Simulation summary

Formula, Space group, Method, r²SCAN ΔE_ads(H) [eV], ΔE_CO* (r2SCAN) [eV], E_ads(H) − E_ads(CO) (r²SCAN) [eV]
cubic La3Pt3Bi4, I-43d, r²SCAN, -0.31, -1.34, 1.03